DFT (r2SCAN) run on monoclinic Ga2O3, nearest-neighbor H_i–V_Ga pair, charge -2, spanning Ga positions with CN 4 (d_Ga–O = 1.84–1.87 Å), CN 4 (1.84–1.87 Å) and CN 4 (1.84–1.87 Å) (remark: such values missed their lab check) finished: initial-state O 1s core-level shift (CLS) in binding energy vs. pristine bulk, mean over 2 atoms 3.8 Å from the defect centre = -1.12 eV, initial-state ΔBE(O 1s) vs. defect-free crystal (single atom at r = 4.3 Å from defect center) = -0.01 eV, initial-state ΔBE(O 1s) vs. defect-free crystal (single atom at r = 5.5 Å from defect center) = -1.90 eV
PBEsol (partly with r2SCAN force constants) + T-matrix and Boltzmann transport run on 4H-SiC (P63mc, No. 186), Ru_Si, 4H polytype, Si(h) site, q = 0, defect concentration 1×10²⁰ cm⁻³ (remark: the same calculation in r2SCAN missed its lab check; from a small supercell, whose images affect the defect strongly) finished: defect contribution to the mean phonon scattering rate at 2 THz = 1.1 ns⁻¹, defect contribution to the mean phonon scattering rate at 3 THz = 14 ns⁻¹, defect contribution to the mean phonon scattering rate at 4 THz = 460 ns⁻¹, defect contribution to the mean phonon scattering rate at 6 THz = 76 ns⁻¹, defect contribution to the mean phonon scattering rate at 8 THz = 72 ns⁻¹, defect contribution to the mean phonon scattering rate at 12 THz = 81 ns⁻¹
r2SCAN ΔSCF on r2SCAN+rVV10 geometries run on hydroxyl-terminated α-Al2O3(0001) at a bridging OH coverage of 15.3 nm⁻², In atom (bonded to 3 Cl, and to 2 O of the surface) of intact adsorbed InCl3, at a coverage of 0.73/nm² (remark: its lab check passed, but had no case like this; its calibration, in a metal, may not carry over) finished: E_B(In 3d5/2) (adsorbate-free surface E_vac = 0, calibrated to one experimental line) = 449.37 eV
LAK on r2SCAN geometries run on amorphous InGaZnO_x (In/Ga/Zn molar ratio 1/3/6), O atom (neighbours Ga at 1.88 Å (which has 5 O), Zn at 2.00 Å (4 O), In at 2.11 Å (5 O); 2.81 Å from the defect) at interstitial H (charge -1; as H on metal; nearest metals Zn at 1.7 Å, In at 1.9 Å, Zn at 2.8 Å, Zn at 2.9 Å and Zn at 3.2 Å) (remark: such values missed their lab check; a learned potential made the glass; usually not the lowest form at this charge; the sign means little, as η is near 1) finished: ¹⁷O NMR quadrupolar coupling parameter C_Q = 3.74 MHz, EFG tensor asymmetry = 1
HSE06+rVV10 on r2SCAN+rVV10 geometries run on Mo adatom on pristine freestanding monolayer h-BN (remark: not checked against measurements; assumes that the spin changes freely) finished: trans-sheet penetration energy barrier measured from the as-landed position = 6.11 eV
HSE06 on r2SCAN+rVV10 geometries run on HfO2:Ce (Pca2₁, Ce on 6.25% of cation sites), (001) film biaxially strained by -2%, one Hf30Ce2O64 SQS, P reversal in 32 f.u., lowest path found, path unconstrained finished: theoretical bandgap (at the transition state) = 4.17 eV
scalar-relativistic r2SCAN run on an isolated pair of neutral Ar and Re atoms, lowest electronic state found, relative to the separate atoms (remark: not checked against measurements) finished: V(r = 0.7 Å) = 597.0 eV, V(r = 0.8 Å) = 362.4 eV, V(r = 0.9 Å) = 223.8 eV
ωB97M-V/C-PCM//B3LYP-D4 run on aqueous cleavage of the Sn-O bond of Sn(OH)3-OGa(OH)2(H2O) (a cluster model of an oxide of In, Ga, Zn or Sn, such as IGZO or ITO) by acid hydrolysis with H3O⁺, hydrolytic pathway, 1 M etchant, 3 added explicit waters (remark: this method missed its lab check; includes the metal's uptake of water; the metal may hold too few waters; forms with a further bridge, which can be much lower, were left out) finished: G(reactant complex) − G(separated reactants) at 25 °C = -66.9 kJ mol⁻¹, Gibbs energy of the transition state relative to the separated reactants (Sn-O breaks and H transfer, 25 °C) = -23.1 kJ/mol, Gibbs energy ΔG of the post-reactive complex relative to the reactants at infinite separation (25 °C) = -56.6 kJ mol⁻¹
r2SCAN ΔSCF on r2SCAN+rVV10 geometries run on amorphous HfO2 with 6.7 OH groups/nm², surface Hf atom (bonded to 6 O, and to 2 O of the adsorbate; 3.1 Å below the adsorbate-free surface's top heavy atom) beside reacted tBuCOOH (split into C5H9O2 (on Hf) and H (on O)), at a coverage of 0.84/nm² (remark: its lab check passed, but had no case like this; one small patch, and a learned potential made the glass; other products may be lower; less sure for a transition metal in a compound) finished: Hf 4f7/2 BE shift from the substrate signal = 0.41 eV, initial-state contribution to the Hf 4f7/2 core-level shift relative to the substrate peak = 0.36 eV, Hf 4f7/2 final-state shift vs. the substrate line = 0.05 eV
LAK ΔSCF on r2SCAN geometries run on amorphous InGaZnO4 with a low mass density of 4.75 g cm⁻³, Ga atom (neighbours O at 1.86, 1.87, 1.88 and 1.88 Å; nearest metal Ga at 2.68 Å; 2.51 Å from the defect) at an O vacancy (charge +2; the missing O was bonded to 2 Ga and 1 Zn; nearest metals Ga at 2.5 Å, Ga at 2.9 Å, Zn at 3.0 Å, Ga at 3.6 Å and In at 3.8 Å) (remark: not checked against measurements; a learned potential made the glass; without the cell's charged background, about 0.2 eV higher per unit of positive charge) finished: Ga 2p core-level binding energy shift relative to the Ga average in the defect-free film = 0.75 eV
DD-PBE0 run on a-InGaZnO (In:Ga:Zn = 5:1:6) with one O atom replaced by N, at an O position whose bonds to In were 1.99, 2.19, 2.20 and 2.24 Å long before the defect was created (remark: a learned potential made the glass; not checked against measurements, and a related check on crystals missed; one site in one model) finished: (+/−) transition level below the conduction band = 1.32 eV, (+/−) transition level above the valence band = 1.51 eV
DFT (PBEsol) run on wz-AlN:Ca,V with 8.33% Ca and 4.17% V as percentages of all cation sites, fully relaxed Al42Ca4V2N48 supercell, one special quasi-random structure (remark: the same calculation in r2SCAN+rVV10 missed its lab check) finished: high-frequency relative permittivity ε_∞ perpendicular to c = 5.05, ε_∞,∥ = 5.33
LAK + Boltzmann transport run on CsCl-structured RhAl(110) dosed with 8.0 H atoms per nm² at random positions and annealed, arithmetic mean, n = 2 samples, simulation cell 100 Å² in area (remark: the same calculation in r2SCAN missed its lab check on pure metals; a wider cell would probably scatter more) finished: 1 - p (0 for a specular surface) = 0.422, ⟨Δρ·d⟩ per surface, average over current directions, thick film = 12.35 μΩ cm nm, (ρ − ρ_bulk)·d per surface of a thick film, current parallel to [001] = 15.15 μΩ cm nm, (ρ − ρ_bulk)·d per surface of a thick film, current parallel to [1-10] = 9.65 μΩ cm nm
rev-vdW-DF2 run on F in place of one Ti atom 2.2 Å below the TiN(100) surface, F relaxes off the site (remark: this method missed its lab check on pure metals; metastable, as a structure with a displaced host atom lies lower) finished: reaction energy for substituting F for Ti, consuming HF(g) and yielding ½ H2(g) and Ti(s) = 5.58 eV
scalar-relativistic ωB97M-V run on isolated neutral B–W atom pair, lowest state found, E(AB) − E(A) − E(B) (remark: not checked against measurements) finished: V(r = 0.15 Å) = 10802.6 eV, V(r = 0.2 Å) = 5944.9 eV, V(r = 0.25 Å) = 3613.7 eV, V(r = 0.3 Å) = 2357.4 eV, V(r = 0.35 Å) = 1599.9 eV, V(r = 0.4 Å) = 1112.4 eV
HSE06-D3(BJ)//r2SCAN+rVV10 run on β-Si3N4(0001) surface with 6.0 NH2/nm² and 6.0 NH/nm², reaction N-SiH2Cl* + NH3 → N-SiH2(NH2)* + HCl (co-reactant's ligand exchange; following N-H* + SiH2Cl2 → N-SiH2Cl* + HCl; the grafted Si is bonded to one NH of the surface), 1.50 nm² surface cell (remark: r2SCAN+rVV10 missed its lab check on barriers) finished: surface reaction barrier from the adsorbed reactant, E_act = 0.51 eV, relative energy of the transition state (zero = separated reactants) = 0.20 eV, reverse barrier from an intermediate = 0.30 eV, effective energy barrier including the desorption step (largest climb from any state to any later state) = 0.95 eV
r2SCAN+rVV10 run on the 180° domain wall on (10-10) in wurtzite Al0.954B0.046N, the zigzag inversion boundary IDB*, one random arrangement of 216 sites finished: average bond length of Al in the domain interior = 1.886 Å, average bond length of B in the domain interior = 1.664 Å, mean bond length d_av of Al in the domain-wall layer = 1.880 Å, mean bond length d_av of B in the domain-wall layer = 1.655 Å
a mean-field microkinetic model on optB88-vdW//rev-vdW-DF2 (worse than guessing on published processes) run on Rh(CH2CHCH2)3 + O2 + H2 thermal ALD of Rh on an Rh(111) substrate, reactants dosed in the order listed, doses: 10 Pa for 2 s then 100 Pa for 10 s then 100 Pa for 10 s, with 5 s purges (remark: this model missed its lab check; depends on steps whose barriers are unknown; the model has no sink for the precursor's carbon, so any that stays limits growth; no sign that the precursor is stable) finished: upper temperature limit of the ALD window (scanned from 50 to 400 °C) = 400 °C
RPBE//r2SCAN+rVV10 run on Si(111) capped by a monolayer of H, one on each topmost Si, etch step (*Si)SiH2F + HCl(g) → *SiH + SiH2ClF(g) (HCl breaking the last Si-Si back bond), 1.15 nm² surface cell (remark: r2SCAN+rVV10 missed its lab check on barriers) finished: forward activation barrier starting from the adsorbed reactant = 1.49 eV, apparent activation barrier relative to the separated reactants = 1.50 eV, E_TS − E_products(ads) = 2.31 eV
r2SCAN+rVV10 run on vacancy-compensated Y-doped Pca2₁ ZrO2, Y on 6.25% of cation sites and vacancies on 1.56% of O sites, (001) film with ε_xx = ε_yy = -3% in the film plane, one Zr30Y2O63 SQS supercell, homogeneous reversal, former spacer layers carrying the polarization afterwards and former polar layers acting as spacers finished: volume per cation site at the transition state = 32.87 Å³, theoretical bandgap (at the transition state) = 3.94 eV
transition-state theory on r2SCAN+rVV10 run on bare Pt(111), tricarbonyl(trimethylenemethane)ruthenium adsorbed on a full inhibitor layer of aniline (bound by aniline → aniline*; 1.8 per nm²), 1.67 nm² cell (remark: not checked against measurements; it binds more strongly between the inhibitors; rates may be too high at low temperature; with estimated vibrations) finished: Arrhenius activation energy of molecular desorption at 250 °C = 0.64 eV, log10 of the frequency factor for molecular desorption in s⁻¹ at 250 °C = 17.6, log10 of the rate constant for non-dissociative desorption in s⁻¹ at 150 °C = 9.9, log10 of the rate constant for non-dissociative desorption in s⁻¹ at 250 °C = 11.3, log10 of the rate constant for non-dissociative desorption in s⁻¹ at 350 °C = 12.3
HSE06 on r2SCAN+rVV10 geometries run on Ge-doped antipolar orthorhombic Pbca Hf0.5Zr0.5O2 with 6.25% of the cation sites occupied by Ge, on a (111) polar-phase template at +3% epitaxial strain, in its own energetically favored orientation, one Hf15Zr15Ge2O64 quasirandom configuration (remark: not checked against measurements) finished: total energy referenced to the monoclinic film = 81.9 meV per formula unit
optB88-vdW//rev-vdW-DF2 run on reaction Ru(C2H5)Cp(CO)2* + O* → Ru(C2H5)(CO)2* + cyclo[CH(O)CHCHCHCH]* on Ru(0001) (remark: the same calculation in rev-vdW-DF2 missed its lab check; only an estimate, as no saddle converged) finished: E_TS − E_IS, with the reactants adsorbed separately as the initial state = 1.73 eV
transition-state theory with Eckart tunneling on r2SCAN-D4//ωB97X-D3(BJ) run on gas-phase reaction SiCl3(CH2CH2CH3) + Si(O)(OSiH3)3 → SiCl3(CHCH2CH3) + Si(OH)(OSiH3)3, second reactant: a molecular model of a non-bridging oxygen, which is an Si-O radical; surface modeled: silica (remark: not checked against measurements; overstated, as the saddle lies below the reactants) finished: log10(k_∞/cm³ molecule⁻¹ s⁻¹) at 100 °C = -12.2, log10(k_∞/cm³ molecule⁻¹ s⁻¹) at 200 °C = -13.3, log10(k_∞/cm³ molecule⁻¹ s⁻¹) at 300 °C = -14.0, log10(k_∞/cm³ molecule⁻¹ s⁻¹) at 400 °C = -14.4